Calculated properties

| Crystal | Space group | System | Functional | Remark | Result |
|---|---|---|---|---|---|
| BeO | P42/mnm | +1.2% biaxial strain in the (100) plane | GGA-PBEsol | - | strain energy per atom 2.467 meV per atom; mean in-plane stress (negative in compression) 4.876 GPa |
| α′-Ag$_{3}$In | #221 | +5.4% shear strain between [110] and [001] | WC | doubtful | strain energy per atom 3.991 meV per atom |
| Mg2SSe | P-4m2 | -1.2% uniaxial strain along [001] | vdW-DF2 | - | strain energy per atom 0.466 meV per atom; uniaxial stress σ (positive in tension) -0.369 GPa |
| sphalerite (zinc sulfide) | - | +1% biaxial strain in the (110) plane | r²SCAN | - | strain energy per atom 1.647 meV per atom; mean in-plane stress (negative in compression) 1.452 GPa |
| ordered Mg$_{0.75}$Zn$_{0.25}$O | #187 | -0.75% biaxial strain in the (0001) plane | rigid-ion Morse (force field) | - | strain energy per atom 1.089 meV per atom; mean in-plane stress (negative in compression) -2.127 GPa |
| Ba$_{2}$OsBiO$_{6}$ | #148 | -0.75% uniaxial strain along [1-100] | B3LYP | not the ground state; doubtful: the cells may differ in a second way, such as a distortion that only some of them made, so their differences needn't come from the stated change | strain energy per atom 0.132 meV per atom; uniaxial stress σ (positive in tension) 0.602 GPa |
| rutile tin dioxide | #136 | +3% shear strain between [001] and [110] | r²SCAN | - | strain energy per atom 3.417 meV per atom; stress in shear 3.002 GPa |
| Hf$_{3}$PtSe$_{8}$ | #164 | +0.8% biaxial strain in the (0001) plane | rVV10 | - | strain energy per atom 1.344 meV per atom; mean in-plane stress (negative in compression) 1.062 GPa |
| ordered Mg$_{0.8}$Zn$_{0.2}$S$_{0.6}$Se$_{0.4}$ | #160 | -0.5% biaxial strain in the (0001) plane | r²SCAN | - | strain energy per atom 0.410 meV per atom; mean in-plane stress (negative in compression) -0.564 GPa |
| Rb3TeF | Pm-3m | +3% biaxial strain in the (001) plane, other dimensions held | r²SCAN | - | strain energy per atom 8.818 meV per atom; mean in-plane stress (negative in compression) 1.287 GPa |
| wolframite-type zinc molybdate | - | -4.5% biaxial strain in the (100) plane, other dimensions held | PET-OMat-S (machine-learned potential) | - | strain energy per atom 49.69 meV per atom; mean in-plane stress (negative in compression) -17.43 GPa |
| Ba$_{4}$Zr$_{3}$PbO$_{12}$ | #229 | -1.6% uniaxial strain along [111] | r2SCAN+rVV10 | - | strain energy per atom 2.650 meV per atom; uniaxial stress σ (positive in tension) -3.566 GPa |
| Rb2TeO2F4 | I4/m | -2.4% uniaxial strain along [001] | SevenNet-l3i5 (machine-learned potential) | - | strain energy per atom 0.667 meV per atom; uniaxial stress σ (positive in tension) -0.420 GPa |
| YScV$_{2}$O$_{8}$ | #82 | -0.75% biaxial strain in the (001) plane | r²SCAN | - | strain energy per atom 1.224 meV per atom; mean in-plane stress (negative in compression) -2.394 GPa |
| tetragonal lead titanate | - | -1.2% uniaxial strain along [100] | GGA-PBEsol | - | strain energy per atom 0.567 meV per atom; uniaxial stress σ (positive in tension) -1.272 GPa |
| KSr$_{2}$O$_{6}$I | #148 | -1.5% biaxial strain in the (11-20) plane | r²SCAN | - | strain energy per atom 2.440 meV per atom; mean in-plane stress (negative in compression) -1.741 GPa |
| MgMoN$_{2}$ | #194 | +1.6% uniaxial strain along [11-20], other dimensions held | PET-OMat-S+D3(BJ) (machine-learned potential) | - | strain energy per atom 4.138 meV per atom; uniaxial stress σ (positive in tension) 8.708 GPa |
| NiSi2 | Fm-3m | -1% biaxial strain in the (001) plane | GFN1-xTB (tight binding) | - | strain energy per atom -0.806 meV per atom; mean in-plane stress (negative in compression) 0.612 GPa |
| ordered Ga$_{0.5}$Al$_{0.5}$P | #160 | +0.75% biaxial strain in the (0001) plane | r²SCAN | - | strain energy per atom 1.391 meV per atom; mean in-plane stress (negative in compression) 1.510 GPa |
| cooperite (platinum(II) sulfide) | - | -1% uniaxial strain along [100] | revTPSS | - | strain energy per atom 0.811 meV per atom; uniaxial stress σ (positive in tension) -1.377 GPa |
| SrPb$_{5}$Te$_{6}$ | #12 | +4.5% biaxial strain in the (010) plane | PET-MAD-S 1.6 (machine-learned potential) | - | strain energy per atom 28.65 meV per atom; mean in-plane stress (negative in compression) 2.685 GPa |
| B2NP | I-42d | -2.4% biaxial strain in the (001) plane | SOGGA11 | - | strain energy per atom 17.71 meV per atom; mean in-plane stress (negative in compression) -14.36 GPa |
| Cu2InAlS4 | I-42m | -4.5% uniaxial strain along [001], other dimensions held | GGA-PBEsol | - | strain energy per atom 13.75 meV per atom; uniaxial stress σ (positive in tension) -5.187 GPa |
| AgPbSeF | #129 | -1.5% biaxial strain in the (001) plane, other dimensions held | r2SCAN+rVV10+SOC | - | strain energy per atom 4.739 meV per atom; mean in-plane stress (negative in compression) -2.649 GPa |